Computed values

formula  symmetry  system  functional  remark  result
bare, unpassivated (1̄11) surface of the monoclinic polymorph of ZrO₂  -  Cl atom (bonded to 2 Zr of the surface) of reacted SOCl2 (split into ClOS (on O and Zr) and Cl (on Zr)), surface coverage 0.75 nm⁻²  r²SCAN ΔSCF on r²SCAN+rVV10 geometries  not checked against measurements; other products may be lower  core-level Cl 2p3/2 binding-energy shift (relative to Cl bonded to S in gaseous SOCl2) -3.10 eV; initial-state part of the Cl 2p3/2 shift (relative to Cl bonded to S in gaseous SOCl2) -1.65 eV; final-state (screening) part of the Cl 2p3/2 shift (relative to Cl bonded to S in gaseous SOCl2) -1.45 eV
reaction Ni(iPr-dad)2(g) + Si2H6(g) → NiSi2(s) + 2 iPr-dad(g) + 3 H2(g)  -  iPr-dad: 1,4-diisopropyl-1,4-diazabutadiene  ωB97M(2) with measured sublimation enthalpies and rev-vdW-DF2's formation energy of the solid  the same calculation in ωB97M-V missed its lab check  reaction enthalpy at 298 K -1.07 eV
o-hafnia  Pca2₁, no. 29  Ti_Hf–Hᵢ pair, charge +2, spin 1/2, about C1 symmetry, nucleus: H with 1 O at 0.97 Å, 1 Ti at 2.33 Å and 1 Hf at 2.48 Å, part of the defect, 3.38 Å from the atom with the most spin  HSE06  the electron may be partly the host's own  principal ¹H hyperfine value (smallest in size) -1.25 MHz; principal ¹H hyperfine value (middle in size) -2.39 MHz; principal ¹H hyperfine value (largest in size) 3.25 MHz
tungsten  Im3̄m, no. 229  random distribution of Ge on the W sublattice, defect-to-lattice-site ratio 12.0:100  PBEsol  -  density of states at the Fermi level 0.46 states/(eV atom)
clean Si₀.₇₅Ge₀.₂₅(001)-(2×1) surface of a layer commensurate with the silicon lattice (−1.0% in-plane strain)  -  reaction N (adatom) + Si (top layer) → N (top layer) + Si (adatom) (an adatom's exchange into the top layer), in-plane supercell area 2.36 nm²  r²SCAN+rVV10  one random arrangement of the alloy  zero-point correction to the activation barrier -0.04 eV; zero-point correction to the reaction energy -0.04 eV
H₃PO₄(aq) + Sn(OH)₃(NHSnF₃)(aq) → SnF₃(OP(O)(OH)₂)(aq) + Sn(OH)₃(NH₂)(aq)  -  1 M in pure H2O, no dissociation, no explicit solvent waters  ωB97M-V/C-PCM//B3LYP-D4  checked against only a few measurements  Gibbs energy of reaction at 25 °C 11.8 kJ/mol
gaseous SiCl2(SH)  -  name: dichloro(sulfanyl)silicon  binary-encounter-Bethe (BEB) theory on Hartree-Fock orbitals with an ωB97M-V threshold  this method missed its lab check  peak total electron-impact ionization cross section 12.7 Å²
4H-SiC  P63mc  B on C's site next to B on Si's site, 4H polytype, charge 0, on the C site with 4 Si at 1.89 Å and the Si site with 4 C at 1.89 to 1.90 Å, atom: B with 3 C at 1.64 to 1.65 Å, part of the defect  PBEsol ΔSCF on r²SCAN geometries  such values missed their lab check, which had only other elements  core-level B 1s binding-energy shift (relative to B on Si's site at charge -1) 0.74 eV
the sublimation Ag3(C5HF6N2)3(s) → Ag3(C5HF6N2)3(g) (C5HF6N2 has SMILES FC(F)(F)c1cc(C(F)(F)F)[n-]n1)  -  molecular crystal, space group P-1, 2 formula units per primitive cell, an ordered model of a disordered crystal  rev-vdW-DF2  this method missed its lab check on differences between like compounds; this functional's sublimation energies depend on the pseudopotentials  static sublimation energy (no vibrations) 163.6 kJ/mol; sublimation enthalpy at 298 K 158.5 kJ/mol; energy to separate the crystal into unrelaxed molecules 182.4 kJ/mol; energy change of a free molecule on relaxing from its shape in the crystal -18.9 kJ/mol
gaseous MoCl5(NiPr2)  -  name: pentachloro(diisopropylamido)molybdenum  binary-encounter-Bethe (BEB) theory on G0W0 levels//ωB97X-D3(BJ)  not checked against measurements; spin-contaminated  electron-impact ionization rate coefficient (Maxwellian electrons, kT = 2 eV) 9.3e-16 m³/s; electron-impact ionization rate coefficient (Maxwellian electrons, kT = 3 eV) 8.3e-15 m³/s; electron-impact ionization rate coefficient (Maxwellian electrons, kT = 5 eV) 5.7e-14 m³/s; electron-impact ionization rate coefficient (Maxwellian electrons, kT = 10 eV) 3e-13 m³/s
N₂H₄(ads) → NH₂NH(ads) + H(ads) on Mo(321) at a N(CH₃)₂ precoverage of 3.6 nm⁻²  -  slab cell with a surface area of 1.11 nm²  optB88-vdW//rev-vdW-DF2  the same calculation in rev-vdW-DF2 missed its lab check on clean surfaces' barriers  activation barrier from the adsorbed reactant 0.54 eV; reverse activation barrier from the separately adsorbed products 1.97 eV; energy of the transition state less that on the clean surface, both relative to the gas 0.56 eV
single-layer MoS₂ with an amorphous HfO₂ overlayer  -  Hf atom (bonded to 6 O at 1.96 to 2.30 Å; 1.9 Å from the defect's centre; 2.2 Å into the amorphous HfO2 from the interface) at an O vacancy (charge +2; 1.1 Å into the amorphous HfO2 from the interface) in a stack  HSE06 ΔSCF on HSE06+D3(BJ) geometries  atoms' shifts narrowly missed their lab check; one small model of the interface; the defect has rebonded away from its first site; the frozen core made Hf's shifts 21% too large in test molecules  core-level Hf 4f binding-energy shift (relative to the same atom without the defect) 0.97 eV
B2 ruthenium aluminide  Pm3̄m, no. 221  point defect P_Ru  RPBE  not checked against measurements  lowest principal value of the elastic dipole (positive if it expands the crystal) 2.4 eV; middle principal value of the elastic dipole (positive if it expands the crystal) 2.4 eV; highest principal value of the elastic dipole (positive if it expands the crystal) 4.5 eV
H-decorated V_O near the interface between SiO₂ and the polar GaN surfaces  -  interface 2 between GaN (N face, (0001̄)) and amorphous SiO₂, 1.4 Å into the SiO₂  TASK  one site in one model; one charge is only metastable; the passivant doesn't stay bonded at the defect; the same calculation in HSE06 missed its lab check  transition level above valence band of GaN (+1/0) 3.94 eV
lone CH₄ molecule on free-standing 2D h-BN with an 16-atom vacancy of four rings in a pyrene arrangement, the pore rim of 10 atoms each carrying one H  -  two-sided asymmetry of the relaxed defect, with one side defined as upper  r²SCAN+rVV10  r2SCAN+rVV10 missed its lab check on the few such cases measured; the top lies outside the opening, and another way may avoid it; only a gas that has settled in a well meets a barrier  energy relative to the free gas (at the transition state for passing through) -0.098 eV
8-formula-unit SrTiO₃ perovskite supercell with 4 Ba substituted for Sr  -  one quasi-random cell, (110) film at -2% biaxial strain, space group Ama2, pseudocubic axes a ≤ b  PBEsol  not checked against measurements; for one orientation of the dopants; omits the quantum motion that keeps real SrTiO3 non-polar; includes local shifts around the defects  mean polar displacement of Ti along a 0.087 Å; mean polar displacement of Ti along b 0.087 Å; mean polar displacement of Ti along c 0.000 Å
α-cristobalite SiO₂(101) surface with 4.9 single silanol groups per nm²  -  band of the C-C stretch of CH bonded to two C and Hf (mixed with the bend of CH bonded to two C and Hf; C-C stretch of CH3 bonded to C; the highest in wavenumber of 3 such; 2 modes per cell) at the reacting site after the step O-H* + Hf(MeCp)2Me(OMe) → O-Hf(MeCp)2(OMe)* + CH4, 1.6 nm² per periodic cell  PBEsol  not checked against measurements; another conformer than in r2SCAN+rVV10; the product may have lower forms  infrared intensity (per cell, field normal to the surface) 1.3 km/mol
Sc(MeCp)3 adsorbed on Al/Sc-terminated Al3Sc(111) precovered with 2.5 CH3CH(CH2)CH3 per nm²  -  slab cell with a surface area of 2.03 nm²  optB88-vdW//rev-vdW-DF2  the same calculation in rev-vdW-DF2 missed its lab check on clean surfaces  adsorption energy (negative if bound) -1.91 eV; change in adsorption energy from the clean surface (positive if weaker) -0.21 eV
rhombohedral LAO  R3̄c, no. 167  point defect Mn_Al, most favourable atomic arrangement for each defect charge  HSE06  not checked against measurements  transition level above valence band (+1/0) 2.59 eV
amorphous In-Ga-Zn oxide (In:Ga:Zn = 1:3:6)  -  Zn atom (bonded to 5 O; 3.55 Å from the defect) at interstitial H (charge -1; as a hydroxyl; nearest metals Ga at 2.5 Å, Zn at 2.7 Å, Ga at 2.8 Å, Zn at 2.9 Å and In at 2.9 Å)  r2SCAN  such values missed their lab check; a learned potential made the glass; metals trap two of the electrons, and in HSE06 such forms are almost never as stable as charge +1; includes a lasting rearrangement of the glass  quadrupole coupling C_Q of ⁶⁷Zn -13.2 MHz; field-gradient asymmetry η 0.77
gas-phase proton-transfer reaction GeCl₄ + (CH₃)₂NNH₂ → GeCl₃NHN(CH₃)₂ + HCl  -  -  CCSD(T)//ωB97X-D3(BJ)  the same calculation in ωB97M-V missed its lab check on activation energies; its basis overbinds saddles with such heavy atoms, so the barrier is probably too low  activation enthalpy at 298 K (from separated reactants, singlet path) 56.2 kJ/mol
gas-phase dissociative ionization e⁻ + CuCl(C2Me2) → Cu(C2Me2)⁺ + Cl + 2 e⁻  -  C2Me2: 2-butyne  CCSD(T)//ωB97X-D3(BJ)  not checked against measurements  thermochemical threshold energy at 0 K 10.84 eV
In-Ga-Zn oxide (amorphous, 1:4:1 metal atomic ratio)  -  O atom (bonded to 3 Ga; 3.72 Å from the defect) at interstitial H (charge +1; as a hydroxyl; nearest metals Zn at 2.5 Å, Ga at 2.5 Å, Ga at 2.6 Å, Zn at 2.6 Å and Ga at 2.7 Å)  HSE06 on r²SCAN geometries  such values missed their lab check; a learned potential made the glass  quadrupole coupling C_Q of ¹⁷O 5.45 MHz
beta-gallium(III) oxide  C2/m, no. 12  point defect Ca_Ga, charge 0, spin 1/2, on the Ga site with 6 O at a mean 2.00 Å, about C1 symmetry, nucleus: O with 3 Ga at 1.84 to 1.97 Å, 2.81 Å from the atom with the most spin  HSE06  -  net p spin on the atom (in its PAW sphere) 0.051 electrons
bare MgO(100) surface  -  ordered monolayer of the alcohol C18H38O (R-OH → RO* + H*, R = octadecyl, H* on a surface anion), grafting density 3.79 molecules/nm², 1 per simulation cell  optB88-vdW on rev-vdW-DF2 geometries  not checked against measurements; protons moved, so the layer isn't quite the equation's product  reaction energy per molecule (from the uncoated surface and the gas, negative if favourable) -2.80 eV
elementary step *HCl → *Cl + *H on the Al-terminated (100) surface of NiAl  -  -  r²SCAN+rVV10//rev-vdW-DF2  the same calculation in rev-vdW-DF2 missed its lab check; probably too high; no saddle, as the path falls straight to the products; a reactant or product has no intact minimum  energy of the proposed path's top relative to the gas-phase reactant -0.56 eV
wurtzite aluminum nitride  -  C_N–Mg_Al pair, charge 0, spin 1, about Cs symmetry, nucleus: N with 3 Al at 1.84 to 1.87 Å and 1 Mg at 1.99 Å, 3.33 Å from the atom with the most spin, mean of 2 alike  HSE06  the ground state is unsure  principal ¹⁴N hyperfine value (smallest in size) 0.42 MHz; principal ¹⁴N hyperfine value (middle in size) 0.46 MHz; principal ¹⁴N hyperfine value (largest in size) 3.90 MHz; core-polarization part of the isotropic ¹⁴N hyperfine coupling -1.04 MHz
gas-phase dissociative ionization e⁻ + SeH(NHtBu) → SeH + NHtBu⁺ (rearranged) + 2 e⁻  -  -  B2GP-PLYP-D3(BJ)//ωB97X-D3(BJ)  not checked against measurements  thermochemical threshold energy at 0 K 7.13 eV
H diffusion along the (101̄2)[12̄10] symmetric tilt grain boundary in hcp Ru  -  -  PBEsol  the same calculation in r2SCAN missed its lab check  migration barrier of the interstitial H (along [1-210]) 0.33 eV; migration barrier of the interstitial H (along [10-1-1]) 0.84 eV
Ruddlesden-Popper-type Sr₅Ti₄O₁₃ in which Ti is partly replaced by Al and Nb (1 and 1, respectively, per 2 formula units)  -  most stable of the configurations tested, unstressed, C2 space group  r²SCAN+rVV10  not checked against measurements  mean bond length of Sr 2.713 Å; shortest bond of Sr 2.472 Å; effective coordination number of Sr 10.6; largest displacement of Sr from its ideal site 0.04 Å; mean bond length of Ti 1.949 Å; shortest bond of Ti 1.888 Å
unsupported 8-cation-layer Hf₀.₅Zr₀.₅O₂ (110) slab cleaved from the tetragonal P42/nmc phase  -  indices based on a 3.6 × 3.6 × 5.2 Å unit cell, alternating Hf/Zr layers, 2 substitution(s) of 2 F for one O per 26 Å² on each side  r²SCAN+rVV10  not checked against measurements; the bare film is only metastable; it may have no barrier to the lower form; only metastable  energy change from the bare film (per O replaced by 2 F, taking up HF and giving off H2O, negative if favorable) -2.838 eV; change in ionisation energy from the bare film (from the bulk band edge, mean of both faces) 0.24 eV
clean C54 TiSi₂(001) surface  -  C atom (bonded to 2 C and N; one of 2 alike) of intact adsorbed benzotriazole, surface coverage 0.64 nm⁻²  RPBE ΔSCF on r²SCAN+rVV10 geometries  not checked against measurements; the thin slab distorts; the surface is metastable, as it has a lower form  core-level C 1s binding-energy shift (relative to C bonded to N and 2 C in gaseous benzotriazole, a mean over 2 such atoms, after adding the adsorbate-free surface's work function) -2.05 eV